Calculated properties

| crystal | case | theory | d<sub>min</sub>(Gd–Se), q = 0 [Å] | distance of the Gd atom from the lattice site, charge 0 [Å] | d<sub>min</sub>(Gd–Se), q = -1 [Å] | distance of the Gd atom from the lattice site, charge -1 [Å] | d<sub>min</sub>(Gd–Se), q = -2 [Å] | distance of the Gd atom from the lattice site, charge -2 [Å] |
|---|---|---|---|---|---|---|---|---|
| 2H-MoSe<sub>2</sub> | gadolinium incorporated on the molybdenum sublattice (Gd<sub>Mo</sub>) | HSE06 hybrid DFT | 2.72 | 0.00 | 2.72 | 0.01 | 2.71 | 0.04 |